DFT results

BaZnOTe (P63mc) | r2SCAN+rVV10 | tellurium 5s occupation number per atom: 1.9 | occupied Te 5s band center relative to the valence band maximum: -10.62 eV | tellurium 5p occupation number per atom: 5.1 | occupied Te 5p band center relative to the valence band maximum: -1.96 eV
Sc5ZrN4 (C2/m) | DFT-r2SCAN (remark: metallic, and in good metals electrons carry most of the heat) | K/μ: 1.39 | P-wave velocity V_P: 8.21 km s⁻¹ | v_t: 4.98 km s⁻¹ | Debye velocity: 5.50 km s⁻¹ | Debye temperature T_D: 677 K | theoretical minimum κ_L: 1.7 W/m-K
Pd2MnAl (P4/mmm) | DFT-r2SCAN | 450 nm reflectance: 51 % | 550 nm reflectance: 47 % | 633 nm reflectance: 48 % | 650 nm reflectance: 51 %
RbCdFe2Br8 (C2/m) | r2SCAN+U+rVV10 | bromine 4p occupation number per atom: 5.6 | bromine 4p band centre (filled states only, Fermi level at zero): -2.39 eV